Calculated properties

cubic Li3WBr6 (space group Fm-3m) by PET-MAD-S 1.6 (machine-learned potential) (remark: without LO-TO splitting) => ω_max(Γ) 254 cm⁻¹
GaAl3As4 (space group Amm2), +2.4% biaxial strain in the (100) plane, other dimensions held by HSE06@PBE => calculated smallest valence-to-conduction band gap at the same k-point 1.542 eV; vs experimental value: unstrained Ga0.25Al0.75As (alloy, F-43m): smallest direct gap 2.42 eV (300 K, Schottky barrier photoresponse)
Ni (space group Fm-3m), spins ferromagnetic by GGA-PBEsol (remark: doubtful: the average over energy may be far from the value at the Fermi level itself, and can even change the other way) => near-Fermi-level density of states (DOS, window half-width ≈ 0.4 eV) 1.513 states/eV per atom, near-E_F spin polarization -67.44 %
AuSn2Sb2 (space group C222) by GGA-PBEsol => enthalpy of formation -0.01 eV atom⁻¹
tetragonal BiYO2Te (space group I4mm), [100] axis strained uniaxially by +0.8% by PET-OMat-S+D3(BJ) (machine-learned potential) => ΔE vs. the undeformed cell 1.076 meV/atom, uniaxial stress (tension positive) 2.259 GPa
rhombohedral YGaO3 (space group R-3c) by SevenNet-l3i5 (machine-learned potential) => lowest Γ-point phonon frequency excluding acoustic modes (imaginary reported as negative) -129.6 cm⁻¹
Ta3W2Pt5 (space group P4/mmm) by WC => volume 15.6 Å³/atom
trigonal In2Al4N3Sb3 (space group P3m1) by r²SCAN+rVV10 => near-Fermi-level density of states (DOS, window half-width ≈ 0.4 eV) 0.250 states/eV per atom